Computed values

| formula | symmetry | method | result |
|---|---|---|---|
| CuRhSc2 | Pmma, #51 | r²SCAN | cell volume per atom 16.8 A^3/atom |
| Ni3Mn3Te2O16 | Cm | r²SCAN+U | 5p-projected electron count per Te site in the occupied bands 1.2; occupied Te 5p band centre relative to the VBM -6.60 eV; 2p-projected electron count per O site in the occupied bands 4.9; occupied O 2p band centre relative to the VBM -3.70 eV |
| MnPPd5 | P4/mmm, #123 | r²SCAN | unscreened free-carrier plasma energy ħω_p 4.64 eV; smallest principal value of unscreened ħω_p 4.46 eV; negative of the ratio of the real to the imaginary part of the permittivity at 633 nm 0.02; solar absorptance of an opaque sample 41 %; VLT (10 nm film) 19 %; width of the photon-energy range with hyperbolic dispersion 0.00 eV |
| Lu(TeO3)F | P21/m | r²SCAN | electric field gradient V_zz at Lu 7.69 ×10²¹ V/m²; EFG asymmetry (Lu) 0.72; magnitude of the Lu quadrupole coupling constant 649 MHz; highest zero-field quadrupole resonance frequency of the Lu nuclei 131 MHz; electric field gradient V_zz at Te -43.9 ×10²¹ V/m²; EFG asymmetry (Te) 0.25 |